Computed values

Ge•(Si₂Ge) dangling bond near the relaxed Si0.5Ge0.5(001)/SiO2 boundary, 0.5 Å into the Si0.5Ge0.5 from interface 2, total charge 0, reaction: Ge• + HF → Ge-F + H | r2SCAN (remark: one path at one site in one model; not checked against measurements) | reaction energy for infinitely separated reactants and products 1.04 eV
ZrB2 (zirconium boride) (#191), cleavage fracture on (11-20) planes, AlB2-type, cleaved between atomic planes spaced 1.58 Å apart, both surfaces Zr/B-terminated | r2SCAN+rVV10 on r2SCAN geometries (remark: not checked against measurements) | relaxed W_sep (1×1 cell, total for the two surfaces) 7.69 J/m2 | rigid decohesion energy (sum over both surfaces, no relaxation) 8.06 J/m2 | maximum traction under rigid separation (estimated at the r2SCAN peak-traction opening) 57.4 GPa